DFT results

Task: estimate the LAK on r2SCAN geometries result for a Zn atom (bonded to 4 O; 2.75 Å from the defect) at interstitial H (charge -1; as a hydroxyl; nearest metals Ga at 2.4 Å, In at 2.6 Å, Ga at 2.7 Å, Zn at 2.8 Å and In at 3.3 Å) in amorphous InGaZnO4 (remark: such values missed their lab check; a learned potential made the glass; it may ionize in a larger cell; metals trap two of the electrons, and in HSE06 such forms are almost never as stable as charge +1).
Answer: ⁶⁷Zn C_Q 23.0 MHz